Simulation summary

Within HSEsol, the (100) face of YSc2InN4 in I-4m2 (11.6-Å-thick slab) is found to have a computed band gap of 1.9 eV.
A sheet of CdMnBrCl3 was studied in DFT (PBE) (remark: doubtful: it includes the strain energy of another functional's geometry), where its energy of mixing from CdMnCl4 and CdMnBr4 as such sheets equals 1.125 meV/atom.
Within DFT (PBEsol), the neutral point defect Vac_{Ru} in Fe7Ru in Im-3m (periodic cell with 32 atoms) is found to have a density of states within about 0.4 eV of the Fermi level of 1.021 states/eV per atom, a spin polarisation near the Fermi level of 22.80 % and a largest spin moment on one atom of 2.461 μB.
The (311) surface of fcc La in Fm-3m (10.8 Å film) was studied in DFT (PBEsol), where its density of states within about 0.2 eV of the Fermi level equals 1.699 states/eV per atom.